1. Sr4SiGeO8 [Pc]: DFT-r2SCAN mixing energy relative to Sr2SiO4 and Sr2GeO4 in the P21/c structure 4.416 meV/atom
2. Sr8Si3GeO16 [No. 1]: DFT-HSE06 mixing energy relative to Sr2SiO4 and Sr2GeO4 in the P21/c structure 2.814 meV/atom